Q: What does r²SCAN+U give for Mn6TiO12 (P-1)?
A: The theoretical minimum direct energy gap is 0.84 eV.